Ni$_{2}$Ge (P6$_{3}$/mmc), under biaxial strain of +1% in the (11$\bar{2}$0) plane by DFT-LDA (remark: without LO-TO splitting) → highest optical phonon frequency at Γ 313 cm-1
AlIn$_{2}$BAs$_{4}$ (Amm2) by DFT (r2SCAN) → density ρ 5.118 g cm⁻³, average nearest-neighbor distance ⟨d$_{NN}$⟩ 2.332 Å, cell parameter a 3.989 Å, cell length b 7.972 Å, c lattice constant 11.57 Å
Hf$_{2}$KN$_{3}$ (P$\bar{3}$m1) by DFT (PBEsol) → directionally averaged hole effective mass (harmonic mean) 0.449 m0, modulus of rigidity (Hill average) 87.92 GPa, Young's modulus (Voigt–Reuss–Hill average) 219.0 GPa, c$_{11}$ 348.6 GPa, c$_{12}$ 103.0 GPa
GaSr$_{2}$O$_{4}$ (I4/mmm) by TPSS (remark: doubtful: the average over energy may be far from the value at the Fermi level itself, and can even change the other way) → DOS within ~0.2 eV of E$_{F}$ 1.346 states/eV per atom
B20 CoSi, -2.4% axial strain in the [110] direction by DFT (r2SCAN) → strain energy 6.805 meV atom⁻¹, tension-positive uniaxial stress -8.756 GPa
Cd$_{2}$SiGePAs$_{3}$ (P1) by DFT (r2SCAN) → atomic volume 23.9 Å³ per atom
Al$_{7}$GaN$_{8}$ (Cmmm), under biaxial strain of -1% in the (001) plane by hybrid DFT (HSE06) → calculated minimum direct band gap 5.306 eV
PtIrMo$_{6}$ (P4/mmm) by DFT (PBEsol) → lowest zone-center optical phonon frequency (negative if imaginary) 103.2 cm-1, e-ph resistivity at 300 K (I ∥ ab) 16.62 μΩ-cm, c-axis resistivity due to electron-phonon scattering at 300 K 19.94 μΩ-cm, electron-phonon mass enhancement parameter λ 1.001, electronic MFP λ$_{e}$ (T = 300 K) 3.517 nm
ZnTi$_{2}$La (P4/mmm) by r2SCAN+D3(BJ)-ATM → formation energy per atom 0.10 eV per atom
AgScSeTe (R$\bar{3}$m) by DD-r2SCANH → calculated minimum direct band gap 1.991 eV
CdLi$_{2}$SiSe$_{2}$Te$_{2}$ (Fmm2) by MGGAC → m$_{e}$* 0.31 m0
TiSc$_{2}$Se$_{4}$ (Cmmm), cell parameters taken from Sc$_{2}$HfSe$_{4}$ by DFT (r2SCAN) → DOS within ~0.2 eV of E$_{F}$ 0.433 states/eV per atom, DOS spin polarization near E$_{F}$ 51.06 %, maximum spin magnetic moment on a single atom 1.047 Bohr magnetons
Zn$_{4}$CdMg$_{3}$Te$_{8}$ (P3m1) by DFT (r2SCAN) → lowest zone-center optical phonon frequency (negative if imaginary) 17.89 cm-1, average κ$_{L}$ at 300 K 5.698 W/(m·K), lattice contribution to the thermal conductivity normal to the c axis at 300 K 6.669 W/(m·K), κ$_{L}$,c(300 K) 3.756 W/(m·K), average lattice thermal conductivity of the isotopically pure crystal at 300 K 5.881 W/(m·K)
MnSi$_{2}$ (Fm$\bar{3}$m) by PBEsol+SOC → DOS within ~0.2 eV of E$_{F}$ 0.752 states/eV per atom, maximum spin magnetic moment on a single atom 1.605 Bohr magnetons, maximum absolute local orbital moment 0.030 Bohr magnetons
Ga$_{2}$InBSb$_{3}$P (Cm), under biaxial strain of +2% in the (010) plane by r2SCAN+D3(BJ)-ATM → average in-plane stress (tensile positive) 2.233 GPa
MgRbAs (P4/nmm) by DFT (r2SCAN) → density ρ 3.567 g cm⁻³, average nearest-neighbor distance ⟨d$_{NN}$⟩ 3.001 Å, cell parameter a 4.603 Å, c lattice constant 8.115 Å, average As-site bond length (4 nearest neighbors) 2.721 Å
AlGa$_{3}$P$_{2}$Sb$_{2}$ (Cmm2), +3% axial strain in the [001] direction by DFT (r2SCAN) → strain energy 5.682 meV atom⁻¹, tension-positive uniaxial stress 2.546 GPa
InSc$_{2}$Zn (Pmmm) by MACE-MPA-0 (machine-learned potential) → modulus of rigidity (Hill average) 36.41 GPa, Young's modulus (Voigt–Reuss–Hill average) 91.30 GPa, isotropic Poisson ratio (VRH) 0.254, longitudinal acoustic velocity (polycrystalline average) 4.521 km s⁻¹, polycrystalline transverse sound velocity 2.597 km s⁻¹, elastic-constant Debye temperature T$_{D}$ 312.4 K
Au$_{4}$Ru$_{4}$MoTa$_{3}$ (Imm2) by r2SCAN+SOC (remark: doubtful: it includes the strain energy of another functional's geometry) → enthalpy of mixing ΔH$_{mix}$ from the I4mm end members TaRuAu and MoRuAu 13.27 meV atom⁻¹
GaPtLaAg$_{2}$ (I4mm) by rVV10 → calculated E$_{g}$ 0.00 eV
Zn$_{4}$PbSSe$_{4}$ (I$\bar{4}$m2) by WC → formation energy per atom -0.54 eV per atom
Mn$_{3}$Al$_{2}$Hf (P4/mmm), sheared by +3.6% between the [100] and [001] axes by PBEsol+DMFT → largest long-lived d-shell local moment in the paramagnetic state 2.826 Bohr magnetons, largest instantaneous d-shell magnetic moment 3.137 Bohr magnetons
chalcopyrite CdGeP2 (I-42d), -0.5% biaxial strain in the (001) plane by PET-OMat-S (machine-learned potential) → strain energy 0.304 meV atom⁻¹, average in-plane stress (tensile positive) -0.444 GPa
Na$_{3}$Ba$_{2}$CaP$_{2}$Bi (Amm2) by DFT (PBEsol) → lowest zone-center optical phonon frequency (negative if imaginary) 59.11 cm-1